Within r²SCAN, LaMg5P4 [P-3m1] is found to have a net magnetization of 0.00 μB/atom.
Within r²SCAN, tetragonal PtBe2 [I4/mmm, #139] is found to have a ΔEf of -0.54 eV per atom.
Within r²SCAN, tetragonal Mn6Pt9Zn2Ga2 [P4mm, #99] is found to have a ΔEf of -0.69 eV per atom.
orthorhombic (NH4)2(Br2)Br2 [Cmce, #64] was studied in r2SCAN+rVV10, where its ΔEf equals -0.50 eV per atom.
triclinic AgZnF5 [P-1, #2] was studied in a learned potential, on a structure that the potential relaxed and DFT didn't, where its equilibrium volume V0 from ML force field relaxation only (no DFT relaxation) equals 13.37 A^3/atom, its MLFF formation energy E_form of the MLFF-optimised structure without DFT re-optimisation equals -1.634 eV per atom and its energy relative to competing phases from a machine-learning potential, on a geometry optimized with the potential but not with DFT equals 25 meV per atom.
Within r2SCAN+U, cubic K2LiVF6 [Fm-3m, #225] is found to have a crystallographic density Dx of 3.26 g/cm³.
monoclinic FePS [P21/c, #14] was studied in r²SCAN, where its net magnetization equals 0.00 μB/atom.
Within HSE, monoclinic ordered Rb0.6K0.4I [C2/m, #12] is found to have a theoretical band gap of 4.63 eV.